r2SCAN run on CoMo5Ta6 (Immm, orthorhombic) finished: a-axis length = 4.512 Å, b-axis lattice constant = 6.373 Å, c lattice constant = 13.55 Å, calculated density = 13.85 g/cm3, avg. NN distance rNN = 2.746 Å, closest atom–atom distance = 2.724 Å